Simulation summary

GGA-PBEsol predicts that Cd8La2LiZn (Pmm2) (remark: doubtful: the cell and its end members may not have kept one structure) has a mixing enthalpy with respect to Pmma Cd4LaZn and Pmma Cd4LaLi of 1.852 meV atom⁻¹.